DFT results

We ran PBE on CrPt₄AuZn₄ [P4mm] and found that its mass density is 14.39 g cm⁻³, its E_hull (compound itself excluded from the hull) is 21 meV/atom, its crystal binding energy relative to isolated atoms is 3.81 eV per atom and its total DOS at the Fermi energy is 0.35 per eV per atom.
When PrI₂Br [Cmcm] is calculated with HSE06 (remark: 4f levels left out), the calculated E_gap is 3.01 eV.